HSE06 gives a neutral O-site vacancy (next to 1 W) in Ba3O9Sc2W (space group P-3m1, No. 164) (30-site supercell, all Δμ = 0 relative to the elemental phases) (remark: doubtful: it includes the strain energy of another functional's geometry) a formation enthalpy of 6.06 eV. vdW-DF2 gives a neutral Sn-site vacancy in CsKSnZn (space group P21/m, No. 11) (32-site supercell, all Δμ = 0 relative to the elemental phases) (remark: doubtful: it includes the strain energy of another functional's geometry) a formation enthalpy of 1.87 eV. vdW-DF-C09 gives neutral interstitial N in GeTa2 (space group I4/mcm, No. 140) (Ta-rich limit, 24-atom supercell) (remark: doubtful: it includes the strain energy of another functional's geometry) a formation enthalpy of -1.31 eV. HSE06 gives a neutral Al antisite on the Ag site (next to 12 Ag) in Ag7Al (space group C2/m, No. 12) (Ag-rich limit, 32-atom supercell) (remark: doubtful: it includes the strain energy of another functional's geometry) a formation enthalpy of -0.20 eV. PET-OMAD-S (machine-learned potential) predicts that a neutral Te vacancy (site 2 of 3) in a sheet of Sb4SeTe5 (20-atom cell, from the pure elements) has a formation enthalpy of 1.06 eV. PBEsol gives a neutral Sb-on-Pd antisite (site 1 of 4) in Cr2Pd9Sb (space group P4/mmm) (24-atom cell, from the pure elements) a formation enthalpy of 2.46 eV. MACE-MPA-0 (machine-learned potential) gives a neutral Sr vacancy in SrPb3S4 (space group Cmmm) (32-atom cell, from the pure elements) a formation enthalpy of 4.82 eV. PBEsol predicts that a neutral Ta-on-Fe antisite (site 3 of 3) in HfTaFe4 (space group P-3m1) (36-atom cell, from the pure elements) (remark: doubtful) has a formation enthalpy of 0.92 eV.